Q: What does OFR2 give for a gallium dopant on an aluminum site (site 2 of 3) in Al₄CuIr₃La₂ in C222, No. 21 (1 in every 12 substituted)?
A: The density of states within about 0.4 eV of the Fermi level is 0.628 states/eV per atom.

Task: estimate the rev-vdW-DF2 result for Rh₃Ir₄ in Fmmm, No. 69.
Answer: density of states within about 0.4 eV of the Fermi level 1.092 states/eV per atom

Task: estimate the DFT-r2SCAN result for CuAl2-type NiTa₂.
Answer: density of states within about 0.4 eV of the Fermi level 0.841 states/eV per atom

Task: estimate the DFT-r2SCAN result for Ni5GeS2 in I4/mmm.
Answer: density of states within about 0.4 eV of the Fermi level 0.574 states/eV per atom